Formula; Theory; Remark; BDE at 298 K [kJ/mol]; ΔS of reaction at T = 298 K and p = 1 bar [J/(mol K)]
gas-phase reaction MgCl(OiPr) → MgCl + OiPr; PBE0-D3(BJ); not checked against measurements; 370.8; 153